Calculated properties

Compound  Symmetry  Case  Functional  Remark  Result
calcium vanadium oxide CaV$_{2}$O$_{5}$  Pmmn  nitrogen-on-oxygen substitution (N$_\text{O}$) (next to 1 V), on 1 of 20 sublattice sites  r2SCAN  not the ground state  net spin moment of the cell 7 μB; largest spin moment on one atom 0.779 μB
Sr$_{3}$SiO$_{5}$  P4/ncc  antimony-on-silicon substitution (Sb$_\text{Si}$), on 1 of 4 sublattice sites  AM05  -  net spin moment of the cell 0.999 μB; largest spin moment on one atom 0.212 μB
HfGeO4  C2/c  Ta substituting for Hf, 1 in 4  r2SCAN  -  net spin moment of the cell 1 μB; largest spin moment on one atom 0.743 μB
Hf$_{4}$SSe$_{7}$  Pm  niobium-on-hafnium substitution (Nb$_\text{Hf}$) (site 3 of 4), on 1 of 8 sublattice sites  r²SCAN+D3(BJ)  doubtful  net spin moment of the cell 1 μB; largest spin moment on one atom 0.645 μB
calcium vanadium oxide CaV$_{2}$O$_{4}$  I4$_{1}$/amd  cobalt-on-vanadium substitution (Co$_\text{V}$), on 1 of 8 sublattice sites  optPBE-vdW  doubtful: the moment doesn't fit the electron count, so bands are partly filled on this k-mesh  net spin moment of the cell 1.599 μB; largest spin moment on one atom 2.310 μB
Mo$_{3}$TaSe$_{6}$Te$_{2}$  P3m1  antimony-on-molybdenum substitution (Sb$_\text{Mo}$) (site 2 of 3), on 1 of 9 sublattice sites  rVV10  doubtful  net spin moment of the cell 0.788 μB
strontium manganese iron oxide Sr$_{3}$MnFeO$_{7}$  I4mm  nitrogen-on-oxygen substitution (N$_\text{O}$) (next to 1 Fe and 1 Mn), on 1 of 28 sublattice sites  vdW-DF-cx  doubtful  net spin moment of the cell 25.56 μB
alpha-cristobalite BeF2  P41212  neutral F interstitial, 48-atom cell  r2SCAN  -  net spin moment of the cell 1 μB; largest spin moment on one atom 0.325 μB
monoclinic TiBa$_{2}$O$_{4}$  -  hydrogen-on-oxygen substitution (H$_\text{O}$) (site 1 of 4), on 1 of 16 sublattice sites  PBEsol  -  net spin moment of the cell 1 μB; largest spin moment on one atom 0.310 μB
rhombohedral TiBaO$_{3}$  R3m  gadolinium-on-titanium substitution (Gd$_\text{Ti}$), on 1 of 7 sublattice sites  PBEsol  -  net spin moment of the cell 6 μB; largest spin moment on one atom 6.722 μB
barium platinum telluride BaPtTe  P6$_{3}$/mmc  neutral oxygen interstitial (O$_\text{i}$), supercell of 24 atoms  mBJ  doubtful  net spin moment of the cell 0.226 μB; largest spin moment on one atom 0.028 μB
strontium lanthanum zirconium oxide SrLa$_{2}$ZrO$_{6}$  R3  neutral antisite strontium on the lanthanum sublattice (Sr$_\text{La}$) (site 1 of 2), supercell of 70 atoms  PBEsol  doubtful: the moment doesn't fit the electron count, so bands are partly filled on this k-mesh  net spin moment of the cell 0.843 μB; largest spin moment on one atom 0.044 μB
Pb$_{2}$As$_{3}$O$_{6}$Br  P2$_{1}$/m  sulfur-on-bromine substitution (S$_\text{Br}$), on 1 of 4 sublattice sites  r2SCAN  -  net spin moment of the cell 1 μB; largest spin moment on one atom 0.599 μB
Ba2Sc2O5  P4/mmm  Ti substituting for Sc, 1 in 8  PBEsol  doubtful  net spin moment of the cell 0.185 μB; largest spin moment on one atom 0.009 μB
mercury telluride HgTe  P3$_{2}$21  cobalt-on-mercury substitution (Co$_\text{Hg}$), on 1 of 12 sublattice sites  LDA  -  net spin moment of the cell 3.002 μB; largest spin moment on one atom 2.059 μB
HP3-SiS$_{2}$  -  iron-on-silicon substitution (Fe$_\text{Si}$), 6.25% Fe-doped  r2SCAN  -  net spin moment of the cell 4 μB; largest spin moment on one atom 3.182 μB
francium scandium indium bromide Fr$_{2}$ScInBr$_{6}$  Fm$\bar{3}$m  lead-on-indium substitution (Pb$_\text{In}$), on 1 of 4 sublattice sites  PBEsol  -  net spin moment of the cell 1.001 μB; largest spin moment on one atom 0.157 μB
SrS2O6  -  Cl substituting for S in a sheet, 25% Cl  HLE16  -  net spin moment of the cell 1 μB; largest spin moment on one atom 0.230 μB
CaF2  Fm-3m  W substituting for Ca, 1 in 8  LDA  -  net spin moment of the cell 4.001 μB; largest spin moment on one atom 2.982 μB
lithium niobate-type TiMgO$_{3}$  -  tungsten-on-titanium substitution (W$_\text{Ti}$), on 1 of 8 sublattice sites  PBEsol  -  net spin moment of the cell 1.999 μB
ZrO2  Pca21  Sb substituting for Zr, 1 in 16  LDA  -  net spin moment of the cell 1 μB; largest spin moment on one atom 0.449 μB
Tl2CuAsO4  P21  neutral Tl vacancy (4-fold site), 32-atom cell  r2SCAN  -  net spin moment of the cell 1 μB; largest spin moment on one atom 0.223 μB
calcium silver tantalum sulfide CaAgTaS$_{4}$  Cmcm  antimony-on-calcium substitution (Sb$_\text{Ca}$), on 1 of 4 sublattice sites  vdW-DF-cx  doubtful  net spin moment of the cell 0.337 μB; largest spin moment on one atom 0.144 μB
orthorhombic InLaO$_{3}$  Pnma  sodium-on-indium substitution (Na$_\text{In}$), on 1 of 8 sublattice sites  r2SCAN  -  net spin moment of the cell 2 μB; largest spin moment on one atom 0.197 μB